First-principles data

With optB88-vdW//rev-vdW-DF2, we obtain for the dissociation of adsorbed (CH₃)₃CNH₂ into adsorbed CH₃C(CH₂)(CH₃)NH₂ and H on Ru(0001) at an EtCp precoverage of 1.9 nm⁻² (cell cross-section 1.59 nm^2) (remark: the same calculation in rev-vdW-DF2 missed its lab check on clean surfaces' barriers; the clean surface's cell may differ in width) a transition-state destabilization relative to the clean surface, both energies referenced to the gas (positive = less stable) of 0.37 eV.
With RPBE//rev-vdW-DF2, we obtain for the reaction CO* → C* + O* on Mo(110) precovered with 8.9 C per nm² (1.12 nm² cell) (remark: the layer has a lower arrangement that the search missed; the surface itself rearranges; the layer rearranges into a higher form than its reference, and a lower one may exist; may include a further rebuilding of the surface) a transition-state destabilization relative to the clean surface, both energies referenced to the gas (positive = less stable) of -0.48 eV.